Simulation summary

We ran RPBE//r²SCAN+rVV10 on the reaction Ru(EtCp)(NC4H4) → Ru(NC4H4)* + EtCp* (Ru(EtCp)(NC4H4) = (ethylcyclopentadienyl)(pyrrolyl)ruthenium) on pristine Pt(111) (1.07 nm² surface unit cell) (remark: r2SCAN+rVV10 missed its lab check on barriers; crowded by its periodic images; its electronic state is in doubt) and found that its transition-state energy (relative to the separated reactants) is 1.40 eV and its largest barrier from a minimum on the path itself is 0.64 eV.